When a C atom (bonded to 2 C and N) of intact adsorbed aniline on clean (100) surface of TiN (adsorption density 0.86 nm⁻²) is calculated with r2SCAN on r2SCAN+rVV10 geometries, the ground-state partial charge on C from Bader analysis is 0.31 e, the QTAIM charge of C in the presence of the core hole, including the hole's charge is -0.87 e and the Bader electrons gained by the adsorbate upon core-hole creation (overestimates the charge transfer) is 1.04. When a C atom (in C8H10O2Ru; bonded to 3 H and C; one of 2 alike) of the adsorbed product of the step Ru(dmbd)(CO)3 → Ru(dmbd)(CO)2* + CO* (dmbd = 2,3-dimethylbutadiene) on clean Pt(111) (adsorption density 0.94 nm⁻²) is calculated with r2SCAN on r2SCAN+rVV10 geometries (remark: the program warned about the relaxation's electronic state; the product may have lower forms), the ground-state partial charge on C from Bader analysis is -0.01 e, the QTAIM charge of C in the presence of the core hole, including the hole's charge is -1.15 e and the Bader electrons gained by the adsorbate upon core-hole creation (overestimates the charge transfer) is 0.60. We ran r2SCAN on r2SCAN+rVV10 geometries on a C atom (bonded to 3 H and C; one of 4 alike) of intact adsorbed Si(OEt)4 on amorphous HfO2 with 6.7 OH groups/nm² (adsorption density 0.84 nm⁻²) (remark: one small patch, and a learned potential made the glass; a bond of the surface opens) and found that its ground-state partial charge on C from Bader analysis is -0.06 e, its QTAIM charge of C in the presence of the core hole, including the hole's charge is -1.14 e, its Bader electrons gained by the adsorbate upon core-hole creation (overestimates the charge transfer) is 0.09 and its initial-state C 1s CLS range over like atoms (max − min) is 0.39 eV. When a C atom (bonded to 3 H and C; one of 2 alike) of intact adsorbed iPrOH on clean Mo(110) (adsorption density 0.89 nm⁻²) is calculated with r2SCAN on r2SCAN+rVV10 geometries, the ground-state partial charge on C from Bader analysis is 0.07 e. We ran r2SCAN on r2SCAN+rVV10 geometries on a C atom (in C2H5; bonded to 3 H and C) of reacted C2H4 (turned into C2H5 (with H from the slab, on Si)) on H–Si(111) (one Si–H bond per top-layer atom) (adsorption density 0.87 nm⁻²) (remark: other products may be lower) and found that its ground-state partial charge on C from Bader analysis is 0.00 e, its QTAIM charge of C in the presence of the core hole, including the hole's charge is -1.12 e and its Bader electrons gained by the adsorbate upon core-hole creation (overestimates the charge transfer) is 0.19. When H at an interstitial site complexed with a substitutional C impurity at the Si site in α-quartz O2Si (charge -1, atom: C with 1 H at 1.09 Å and 3 O at 1.40 to 1.41 Å, part of the defect) is calculated with r²SCAN, the ground-state q_Bader(C) is 1.48 e. We ran r2SCAN on r2SCAN+rVV10 geometries on a C atom (in C4H10NSi; bonded to 3 H and C) of reacted SiH3(NEt2) (split into C4H10NSi (on Ru) and 3 × H (on Ru)) on clean Ru(0001) (adsorption density 0.99 nm⁻²) (remark: other products may be lower; the hole is probably overscreened in this small cell; a charge-transfer final state, so the main line may lie higher) and found that its QTAIM charge of C in the presence of the core hole, including the hole's charge is -1.11 e and its Bader electrons gained by the adsorbate upon core-hole creation (overestimates the charge transfer) is 0.64. When a C atom (in C8H12Pt; bonded to H, 2 C and Pt) of reacted Pt(MeCp)Me3 (split into C8H12Pt (on Al and Ru), CH3 (on Al and Ru) and H (on Ru)) on bare RuAl(110) (coverage 1.00 per nm²) is calculated with r2SCAN on r2SCAN+rVV10 geometries (remark: other products may be lower), the ground-state partial charge on C from Bader analysis is -0.11 e, the QTAIM charge of C in the presence of the core hole, including the hole's charge is -1.15 e and the Bader electrons gained by the adsorbate upon core-hole creation (overestimates the charge transfer) is 0.87. When a substitutional O impurity at the C site complexed with a substitutional B impurity at the Si site in 4H-CSi [P63mc, #186] (4H structure, charge state +1, at the silicon site coordinated by 4 C at 1.88 to 1.89 Å and the carbon site coordinated by 4 Si at 1.88 to 1.90 Å) is calculated with r²SCAN, the average Bader charge of 3 C atoms 2.2 Å from the defect center is -2.62 e, the average Bader charge of 3 Si atoms 2.5 Å from the defect center is 2.80 e, the average Bader charge of 4 C atoms 3.2 Å from the defect center is -2.72 e, the average Bader charge of 2 C atoms 3.7 Å from the defect center is -2.74 e, the average Bader charge of 3 Si atoms 3.8 Å from the defect center is 2.72 e and the average Bader charge of 2 C atoms 4.0 Å from the defect center is -2.73 e. When a C atom (in C4H12NSi; bonded to 3 H and C; one of 2 alike) of reacted SiH3(NEt2) (split into C4H12NSi (on Al and O) and H (on Al)) on pristine α-Al2O3(0001) (adsorption density 0.73 nm⁻²) is calculated with r2SCAN on r2SCAN+rVV10 geometries (remark: other products may be lower), the ground-state partial charge on C from Bader analysis is 0.02 e, the QTAIM charge of C in the presence of the core hole, including the hole's charge is -1.11 e, the Bader electrons gained by the adsorbate upon core-hole creation (overestimates the charge transfer) is 0.09 and the initial-state C 1s CLS range over like atoms (max − min) is 0.23 eV. When a C atom (bonded to H, 2 C and Ru; one of 7 alike) of intact adsorbed Ru(EtCp)2 on Ir(111)-(2×2) with 0.25 ML of O in fcc sites (adsorption density 0.98 nm⁻²) is calculated with r2SCAN on r2SCAN+rVV10 geometries (remark: partly dissociated, with a bond stretched by over 18%), the ground-state partial charge on C from Bader analysis is -0.07 e and the initial-state C 1s CLS range over like atoms (max − min) is 0.39 eV. We ran r2SCAN on r2SCAN+rVV10 geometries on a C atom (in C4H12NSi; bonded to 3 H and N; one of 2 alike) of reacted SiMe3(NMe2) (split into C4H12NSi (on Ga and N) and CH3 (on Ga)) on clean (10-10) surface of GaN (adsorption density 1.01 nm⁻²) (remark: other products may be lower) and found that its ground-state partial charge on C from Bader analysis is 0.30 e, its QTAIM charge of C in the presence of the core hole, including the hole's charge is -0.82 e and its Bader electrons gained by the adsorbate upon core-hole creation (overestimates the charge transfer) is 0.18.